Calculated properties

the gas-phase reaction In(dmamp) → In + dmamp (dmamp: 1-dimethylamino-2-methyl-2-propoxo) was studied in r²SCAN-D4//PBE0-D3(BJ) (remark: not checked against measurements; spin-orbit coupling is treated only roughly), where its ΔH_diss(298 K) of the bond equals 337.8 kJ mol⁻¹.